DFT results

Calculations on rhombohedral Li₄Pa₃PuS₈ in R3̄m with DFT-r2SCAN yield an atomic volume of 20.8 Å3/atom.